{"formula": "TaTiSiGe", "sg": "Cm", "case": "(010) surface plane, d_slab = 3.6 Å", "xc": "PBE", "work function Φ [eV]": 4.0}
{"formula": "Ti2GeSi3", "sg": "P2/c", "case": "(001) surface plane, d_slab = 6.4 Å", "xc": "rev-vdW-DF2", "work function Φ [eV]": 4.2}